Compound  Case  Method  Remark  Result
amorphous multicomponent oxide with In, Ga and Zn cations in a mole ratio of 4:2:3  O atom (bonded to 2 In, 1 Ga and 1 Zn; 2.27 Å from the defect) at an O vacancy (charge +2; the missing O was bonded to 2 In, 1 Ga and 1 Zn; nearest metals Zn at 2.0 Å, In at 2.2 Å, Ga at 2.3 Å, In at 2.6 Å and Zn at 3.1 Å)  LAK on r²SCAN geometries  such values missed their lab check; a learned potential made the glass  quadrupole coupling C_Q of ¹⁷O 3.01 MHz
amorphous-phase InGaZnO4  O atom (bonded to 1 In, 2 Ga and 1 Zn; 2.61 Å from the defect) at interstitial H (charge -1; as H on metal; nearest metals Zn at 1.7 Å, In at 1.9 Å, Zn at 2.4 Å, In at 3.1 Å and Ga at 3.5 Å)  r²SCAN  such values missed their lab check; a learned potential made the glass; usually not the lowest form at this charge; the sign means little, as η is near 1  quadrupole coupling C_Q of ¹⁷O -2.44 MHz; field-gradient asymmetry η 0.99
amorphous multicomponent oxide with In, Ga and Zn cations in a mole ratio of 1:1:4  O atom (bonded to 1 Ga and 3 Zn at 1.78 to 2.38 Å), defect-free, melt-quenched sample 3  r²SCAN  such values missed their lab check; a learned potential made the glass  quadrupole coupling C_Q of ¹⁷O -4.48 MHz; field-gradient asymmetry η 0.64
amorphous multicomponent oxide with In, Ga and Zn cations in a mole ratio of 1:3:6  O atom (bonded to 1 In, 2 Ga and 1 Zn; 3.15 Å from the defect) at an O vacancy (charge 0; the missing O was bonded to 1 Ga and 3 Zn; nearest metals Zn at 1.4 Å, Zn at 1.6 Å, Zn at 2.0 Å, Ga at 2.5 Å and Zn at 2.9 Å)  r²SCAN  such values missed their lab check; a learned potential made the glass  quadrupole coupling C_Q of ¹⁷O 3.72 MHz; field-gradient asymmetry η 0.72